A 2D sheet of SnHf2S4Se2 (Cm) (2-layer stack) was studied in HSE06+D3 (remark: doubtful), where its E_vac − E_CBM equals 5.20 eV.
PbMgSe2(11-20) (R3m) (film thickness 8.0 Å) was studied in HSE06, where its E_vac − E_CBM equals 2.83 eV.
A 2D sheet of Nb3TeI7 (P3m1) (3-layer stack) was studied in r2SCAN+D3(BJ) (remark: doubtful), where its E_vac − E_CBM equals 4.13 eV.
The (110) surface of MgZnTe2 (I-42d) (20.0 Å film) was studied in PBEsol, where its E_vac − E_CBM equals 3.52 eV.
A 2D sheet of SnPbS2 (P21/c) (3-layer stack) was studied in r2SCAN, where its E_vac − E_CBM equals 3.01 eV.
Within vdW-DF-C09, K2CsCl3(010) (Immm) (film thickness 6.6 Å) is found to have an E_vac − E_CBM of 0.39 eV.
Al2ScLaO6(100) (Imm2) (film thickness 10.6 Å) was studied in r2SCAN+rVV10 (remark: doubtful: the cells may differ in a second way, such as a distortion that only some of them made, so their differences needn't come from the stated change), where its E_vac − E_CBM equals 1.84 eV.
potassium uranate(001) (I4/mmm) (film thickness 13.2 Å) was studied in r2SCAN+SOC, where its E_vac − E_CBM equals 1.90 eV.